Calculated properties

Task: estimate the r²SCAN result for tetragonal PbAgTeF in P4/nmm (at 6 GPa) (remark: without LO-TO splitting).
Answer: highest-frequency Γ mode without LO–TO splitting 258 cm^-1

Q: What does WC give for monoclinic Al2AgS3I in Cm (remark: doubtful: it includes the strain energy of another functional's geometry)?
A: The formation energy per atom is -0.8 eV/atom.

Task: estimate the r²SCAN result for tetragonal NbTaHfC3 in I4mm.
Answer: formation energy per atom -0.9 eV/atom

Q: What does r²SCAN+SOC give for trigonal HgLiRbF6 in P312?
A: The mean atomic volume is 17 Å^3/atom.